Computed values

Compound & Space group & Case & Functional & Remark & Result \\
\hline
monoclinic MgWO₄ & - & O self-interstitial & HSE06 & - & ε(+/2+) − E_v 0.85 eV; E_c − ε(+/2+) 3.99 eV; ε(0/+) − E_v 1.44 eV; E_c − ε(0/+) 3.41 eV; ε(2−/0) − E_v 3.46 eV; E_c − ε(2−/0) 1.39 eV \\
Aurivillius-phase Bi₂W₂O₉ & Pbcn & N incorporated on the O sublattice, crystallographic site 8d, x/a = 0.09, y/b = 0.47, z/c = 0.99 & r²SCAN with HSE06 band edges & - & ε(2+/3+) − E_v 0.85 eV; E_c − ε(2+/3+) 2.71 eV \\
Ca₂Ge & Pnma & Na incorporated on the Ca sublattice, on the 4c site with fractional coordinates (0.02, 0.25, 0.18) & HSE06 & - & ε(−/0) − E_v 0.00 eV; E_c − ε(−/0) 0.74 eV \\
monoclinic ZrO₂ & P2₁/c & Cl incorporated on the O sublattice paired with Ta incorporated on the Zr sublattice & HSE06 & - & ε(2+/4+) − E_v 0.40 eV; E_c − ε(2+/4+) 4.81 eV; ε(+/2+) − E_v 4.10 eV; E_c − ε(+/2+) 1.11 eV; ε(0/+) − E_v 4.54 eV; E_c − ε(0/+) 0.67 eV \\
CdAl4As4Se & R3m & As vacancy, site 3a at 0 0 0.05 & HSE06 & further charges may be stable & ε(+/3+) − E_v 0.41 eV; E_c − ε(+/3+) 1.83 eV; ε(0/+) − E_v 1.25 eV; E_c − ε(0/+) 0.99 eV; ε(−/0) − E_v 1.61 eV; E_c − ε(−/0) 0.63 eV \\
TiSnO₄ & I4₁md & Al incorporated on the Ti sublattice & r²SCAN with HSE06 band edges & further charges may be stable & ε(−/0) − E_v 0.55 eV; E_c − ε(−/0) 2.88 eV \\
CaGe2O5 & Pbam & (201) surface, ending in O over CaGe2O2 & r²SCAN & - & shift of the outer O atoms toward the vacuum, relative to the slab midplane 0.18 Å \\
Co₀.₂₅Zn₀.₇₅TiO₃ & R3̄ & disordered solid solution & r²SCAN+U & - & atomic volume 10 Å3/atom \\
VOTe & Pmmn & - & r²SCAN+rVV10 & - & layer thickness d (between outermost atomic centres) 5.74 Å; interlayer spacing in the crystal 9.14 Å; min. interlayer contact length 4.19 Å \\
orthorhombic Ni₂Si & - & Pd at infinite dilution & r²SCAN & it replaces Ni & enthalpy of dissolution per solute atom at saturation 0.55 eV; volume change ΔV 5.5 Å³ per solute atom \\
Ba₄MnTaO₈ & Cmmm & (111) surface plane, O termination above 2 Ba, from the bulk band edges & HSE06 & - & ionisation energy 3.5 eV \\
GdAlO₃ perovskite & Pnma & (001) surface plane, 2 O termination above O, from the bulk band edges & r²SCAN & - & conduction band minimum below the vacuum level 1.9 eV \\
C₇H₁₄N₂O₄ & P1̄ & F incorporated on the O sublattice, atomic position 2i: 0.37, 0.53, 0.31 & r²SCAN+rVV10 with HSE06 band edges & - & ε(0/+) − E_v 3.60 eV; E_c − ε(0/+) 2.38 eV \\
AlVO₄ & I4̄ & Mo incorporated on the vanadium sublattice & r²SCAN with HSE06 band edges & - & zero-phonon line for hole capture in charge state 0 3.69 eV; lattice relaxation energy for hole capture by the 0 charge state 1.10 eV; average phonon energy for hole capture in charge state 0 104 meV; Huang–Rhys factor S (lower bound, hole capture, q = 0) 10.5; classical NMP hole-capture barrier (initial charge state 0) 1.53 eV; E_em (radiative h⁺ capture, initial charge 0) 2.59 eV \\
C & Fd3̄m & Be at a substitutional site paired with S at a substitutional site & HSE06 & - & net spin moment at charge 0 0 μB; net spin moment at charge -1 1 μB \\
Nb₂Rh₄Zn₃ & C2/m & Rh–Zn antisite pair, charge: 0 & r²SCAN & - & energy required to interchange two atoms on nearby lattice sites 0.40 eV \\
4H-SiC & - & O incorporated on the C sublattice paired with Sc incorporated on the Si sublattice & r²SCAN & - & lowest energy found at a separation of 3.61 Å relative to the nearest-neighbor pair (charge state +1) 1.70 eV \\
Cu₂HgGeTe₂Se₂ & C2 & (110) surface plane, Se termination above Cu & r²SCAN+rVV10 & - & workfunction 5.7 eV \\
GaAlN₂ & P3m1 & C incorporated on the N sublattice, 1b position, fractional coordinates 1/3, 2/3, 0.87 & r²SCAN with HSE06 band edges & - & ε(−/0) − E_v 1.42 eV; E_c − ε(−/0) 2.79 eV \\
Mg₂CoRh₅B₂ & P4/mbm & (100) surface plane, Rh termination above Mg & r²SCAN & - & directionally averaged tensile surface stress 1.9 N/m \\
MnP-type NiGe & - & Ba at infinite dilution & r²SCAN & it replaces Ge; with a chemical potential of -0.23 eV for the replaced atom & enthalpy of solution from the pure element 2.53 eV \\
Sc₃Sb₂Te & Immm & (010) surface plane, Sc₃Sb₂Te termination above Sc₃Sb₂Te & r²SCAN+rVV10 & - & directionally averaged tensile surface stress 1.4 N/m \\
Mg₂TaN₃ & C2/m & Cr incorporated on the Mg sublattice, Wyckoff position 2d (0, 0.5, 0.5), growth conditions most favorable for the defect & r²SCAN with HSE06 band edges & further charges may be stable & formation energy in the +4 charge state with the Fermi level at the valence band maximum -2.93 eV; formation energy in the +3 charge state with the Fermi level at the valence band maximum -2.71 eV; formation energy in the +2 charge state with the Fermi level at the valence band maximum -2.34 eV; formation energy in the +1 charge state with the Fermi level at the valence band maximum -1.87 eV \\
zinc-blende GaP & F4̄3m & P vacancy & DD-RSH-CAM & further charges may be stable & ε(0/+) − E_v 1.35 eV; E_c − ε(0/+) 0.97 eV; ε(−/0) − E_v 1.50 eV; E_c − ε(−/0) 0.82 eV; ε(2−/−) − E_v 1.80 eV; E_c − ε(2−/−) 0.53 eV \\